[DFT (r2SCAN)] La-Ru-Ni compound La2RuNi3 [R-3m], Zr-for-La substitution, site fraction 1/8: substitution energy E_sub = -0.14 eV